Simulation summary

r2SCAN meta-GGA gives H impurity in the Σ5 (001) twist GB of bcc Mo (area per solute atom of 0.99 nm²) (remark: only its sign was checked against measurements) a Rice-Wang ΔW_sep per solute, most favorable free-surface site on either side of the fracture (< 0 embrittling) of -0.51 eV and a change in work of separation per area, solute in the most favourable surface site on either side of the fracture of -0.08 J/m².